DFT results

* orthorhombic ZrCrSb (Pnma), uniaxially strained by -0.8% along [010]: r²SCAN maximum first-shell Cr–neighbour separation r_max 3.353 Å, mean transverse normal strain 0.292 %
* CrFeIr2 (Pmmm), +3% biaxial strain in the (001) plane: GGA-PBEsol (remark: doubtful) maximum first-shell Cr–neighbour separation r_max 2.729 Å, ε⊥ (normal to the (001) plane) -1.203 %
* Cr2OSBr2 (Pmmn), at 1 GPa: r2SCAN+rVV10 maximum first-shell Cr–neighbour separation r_max 2.491 Å, ΔV/V0 -3.192 %
* Ti6CrSb2 (Amm2), at 12 GPa: GGA-PBEsol maximum first-shell Cr–neighbour separation r_max 2.378 Å, ΔV/V0 -7.852 %
* orthorhombic CrRu2MgZn (Pmmn): r²SCAN maximum first-shell Cr–neighbour separation r_max 3.112 Å
* orthorhombic Ta3Cr5 (Cmmm), uniaxially strained by +1.5% along [010]: r²SCAN maximum first-shell Cr–neighbour separation r_max 3.135 Å, mean transverse normal strain -0.540 %
* weberite Na2NiCrF7, (001) plane strained biaxially by -0.5%: r²SCAN maximum first-shell Cr–neighbour separation r_max 1.932 Å, ε⊥ (normal to the (001) plane) 0.400 %
* CsCr5Se8 (C2/m), at 1 GPa: r²SCAN maximum first-shell Cr–neighbour separation r_max 2.653 Å, ΔV/V0 -1.864 %